Simulation summary

hexagonal SiAs2O7 [P6_3/m] was studied in DFT-r2SCAN, where its heat of formation equals -1.73 eV atom⁻¹.
tetragonal KLiSn4Br10 [I422] was studied in LAK (remark: doubtful: it includes the strain energy of another functional's geometry), where its heat of formation equals -1.20 eV atom⁻¹.
Within PET-OMAD-S (machine-learned potential), tetragonal CdHg4Se5 [I-4] is found to have a heat of formation of -0.27 eV atom⁻¹.
Within rev-vdW-DF2, trigonal Sr2CN2H2 [P-3m1] is found to have a heat of formation of -0.80 eV atom⁻¹.
Within SevenNet-0+D3(BJ) (machine-learned potential), triclinic C7H7FO4 [P-1] is found to have a heat of formation of -0.67 eV atom⁻¹.
Within MACE-MPA-0 (machine-learned potential), Ge7C [P-43m] is found to have a heat of formation of 0.26 eV atom⁻¹.
monoclinic CoPt3Fe4 [C2/m] was studied in SevenNet-l3i5 (machine-learned potential), where its heat of formation equals -0.14 eV atom⁻¹.
Within DFT-PBEsol, InAl2NAs2 [P3m1] is found to have a heat of formation of -0.19 eV atom⁻¹.